Calculated properties

| Crystal | Functional | Length of the breaking Zr-N bond in the transition state [Å] | Absolute value of the transition-state imaginary frequency, frozen slab [cm^-1] | q_ads(TS), net Bader charge [e] | ΔZPE‡ (forward) [eV] |
|---|---|---|---|---|---|
| the reaction Zr(CH3NCH2)(N(CH3)2)2(Cp)* → Zr(N(CH3)2)2(Cp)* + CH3NCH2* on Si-terminated ZrSi2(021) (axes c < a < b) | rev-vdW-DF2 | 3.00 | 139 | -1.23 | -0.04 |